Computed values

AgCuCdSnSe4 (I-4); HSE06; calculated bandgap energy: 0.61 eV
LaCu4Al6 (P-6m2); r2SCAN; calculated bandgap energy: 0.00 eV
BaCaGe (Pnma); HSE06; calculated bandgap energy: 0.67 eV
Hf3Ta2Ge3 (P63/mcm); r2SCAN; calculated bandgap energy: 0.00 eV
monoclinic KAlF4 (P21/m); HSE06; calculated bandgap energy: 9.54 eV
rhombohedral Sc3RhO6 (R-3); an optimally tuned hybrid with spin-orbit coupling; calculated bandgap energy: 3.98 eV
Cd3ZnS4 (Pmn21); HSE06; calculated bandgap energy: 2.38 eV
PbAs2O6 (P-31m); HSE06; calculated bandgap energy: 3.86 eV